interstitial H near the interface of amorphous HfO2 on monolayer MoS2 (0.4 Å into the monolayer MoS2 from interface 2, bonded to 1 O at charge +1, bonded to 1 S at charge -1) was studied in HISS (remark: one site in one model; shallow levels aren't counted), where its energetically favored charge state across the whole bandgap of monolayer (ML) MoS<sub>2</sub> equals 1 e.
Within TASK, an O vacancy near the interface of amorphous Al2O3 on monolayer MoS2 (3.8 Å into the amorphous Al2O3 from interface 2, at a site bonded to 3 Al) (remark: one site in one model; shallow levels aren't counted; a nearby site is lower; a lower state of another sort isn't counted; a lower structure may be missing) is found to have an energetically favored charge state across the whole bandgap of monolayer (ML) MoS<sub>2</sub> of 2 e.